Simulation summary

| Crystal | Symmetry | System | Method | Result |
|---|---|---|---|---|
| AgCd3 | I4/mmm | - | G₀W₀@r²SCAN | inelastic lifetime τ of 2 eV electrons in the G0W0 approximation 12.5 fs; inelastic mean free path of electrons at 2 eV from one-shot GW 22.5 nm; inelastic mean free path of electrons at 5 eV from one-shot GW 5.3 nm; G0W0 hole lifetime at 2 eV 10.8 fs; G0W0 hole inelastic mean free path at 2 eV 14.5 nm |
| BiAlSe2 | R-3m | - | G₀W₀@r²SCAN | inelastic lifetime τ of 2 eV electrons in the G0W0 approximation 10.7 fs; inelastic mean free path of electrons at 2 eV from one-shot GW 6.4 nm; inelastic mean free path of electrons at 5 eV from one-shot GW 4.2 nm; G0W0 hole lifetime at 2 eV 15.7 fs; G0W0 hole inelastic mean free path at 2 eV 9.3 nm |
| Hf3Mo | R-3m | - | G₀W₀@r²SCAN | inelastic lifetime τ of 2 eV electrons in the G0W0 approximation 3.9 fs; inelastic mean free path of electrons at 2 eV from one-shot GW 1.9 nm; inelastic mean free path of electrons at 5 eV from one-shot GW 0.6 nm; G0W0 hole lifetime at 2 eV 2.4 fs; G0W0 hole inelastic mean free path at 2 eV 1.1 nm |
| Ti6Al2O | P-3m1 | start: r²SCAN | G₀W₀@r²SCAN | inelastic lifetime τ of 2 eV electrons in the G0W0 approximation 3.8 fs; inelastic mean free path of electrons at 2 eV from one-shot GW 0.6 nm; G0W0 hole lifetime at 2 eV 3.1 fs; G0W0 hole inelastic mean free path at 2 eV 0.6 nm; inelastic mean free path of electrons at 5 eV from one-shot GW 0.3 nm |
| Y2AsSe | P4/mmm | - | G₀W₀@r²SCAN | inelastic lifetime τ of 2 eV electrons in the G0W0 approximation 5.8 fs; inelastic mean free path of electrons at 2 eV from one-shot GW 3.7 nm; inelastic mean free path of electrons at 5 eV from one-shot GW 1.1 nm; G0W0 hole lifetime at 2 eV 18.0 fs; G0W0 hole inelastic mean free path at 2 eV 8.7 nm |
| HfTaC2 | R-3m | - | G₀W₀@r²SCAN | inelastic lifetime τ of 2 eV electrons in the G0W0 approximation 10.6 fs; inelastic mean free path of electrons at 2 eV from one-shot GW 8.5 nm; inelastic mean free path of electrons at 5 eV from one-shot GW 1.9 nm; G0W0 hole lifetime at 2 eV 17.7 fs; G0W0 hole inelastic mean free path at 2 eV 13.0 nm |
| Y4SbTe3 | P-3m1 | start: r²SCAN | G₀W₀@r²SCAN | inelastic lifetime τ of 2 eV electrons in the G0W0 approximation 3.9 fs; inelastic mean free path of electrons at 2 eV from one-shot GW 1.5 nm; G0W0 hole lifetime at 2 eV 12.0 fs; G0W0 hole inelastic mean free path at 2 eV 3.9 nm; inelastic mean free path of electrons at 5 eV from one-shot GW 0.5 nm |
| Sc3HfN4 | Pm-3m | - | G₀W₀@r²SCAN | inelastic lifetime τ of 2 eV electrons in the G0W0 approximation 7.0 fs; inelastic mean free path of electrons at 2 eV from one-shot GW 5.8 nm; inelastic mean free path of electrons at 5 eV from one-shot GW 1.1 nm |